Relaxed structures from a DFT study of a free-standing (110) film of 6 cation layers cut from tetragonal (P42/nmc) Hf0.5Zr0.5O2; indexed on a 3.6 × 3.6 × 5.2 Å cell, Hf and Zr in alternate planes, 2×1 cell, bare

They can include metastable forms, forms that only their symmetry keeps from distorting, and reference structures, such as a clean host or a free molecule. Many lattices were held, and may come from another functional. Learned potentials proposed many of the starting structures, and made any amorphous part.

A film (12 Hf, 48 O and 12 Zr atoms), relaxed in r2SCAN+rVV10:
72
Lattice="10.1249 0 0 0 5.1806 0 0 0 29.5" pbc="T T F"
O 5.684 2.574 7.02
O 8.535 2.118 7.147
O 1.329 2.772 7.138
O 3.519 0.269 7.235
Zr 7.193 3.392 7.894
Zr 2.366 4.088 8.089
Hf 4.764 1.347 8.268
Hf 10.077 1.929 8.35
O 0.866 0.12 8.635
O 6.111 5.059 8.645
O 3.768 3.017 9.263
O 8.785 3.349 9.411
O 6.319 2.589 9.622
O 1.252 2.941 9.755
O 9.082 0.894 10.021
O 3.911 0.581 10.06
Zr 5.296 4.286 10.525
Zr 0.085 4.473 10.59
Hf 2.738 2.072 10.985
Hf 7.823 2.079 11.004
O 6.6 0.408 11.373
O 1.503 0.492 11.404
O 3.841 3.619 11.936
O 8.891 3.637 12.015
O 6.326 3.186 12.247
O 1.288 3.21 12.302
O 3.58 1.225 12.736
O 8.649 1.206 12.741
Zr 2.33 4.797 13.205
Zr 7.388 4.796 13.212
Hf 4.855 2.522 13.628
Hf 9.939 2.529 13.638
O 1.008 0.895 14.057
O 6.076 0.914 14.061
O 3.784 4.088 14.602
O 8.842 4.087 14.601
O 1.281 3.654 14.898
O 6.339 3.662 14.901
O 4.036 1.686 15.411
O 9.092 1.693 15.405
Zr 0.185 0.065 15.851
Zr 5.269 0.081 15.865
Hf 2.747 2.987 16.28
Hf 7.804 2.983 16.281
O 1.512 1.383 16.717
O 6.559 1.384 16.747
O 8.846 4.539 17.192
O 3.811 4.56 17.251
O 1.243 4.1 17.488
O 6.297 4.137 17.57
O 8.648 2.104 18.053
O 3.557 2.19 18.103
Zr 2.302 0.526 18.483
Zr 7.39 0.543 18.513
Hf 10.037 3.307 18.905
Hf 4.844 3.492 18.964
O 1.025 1.695 19.449
O 6.217 2.039 19.454
O 8.867 4.808 19.738
O 3.813 5.168 19.864
O 1.333 4.393 20.095
O 6.341 4.742 20.238
O 9.233 2.476 20.819
O 3.993 2.724 20.844
Zr 0.04 0.66 21.189
Zr 5.369 1.264 21.292
Hf 7.75 3.692 21.353
Hf 2.942 4.376 21.531
O 6.615 2.377 22.283
O 1.595 0.437 22.352
O 8.743 5.003 22.353
O 4.42 0.017 22.48
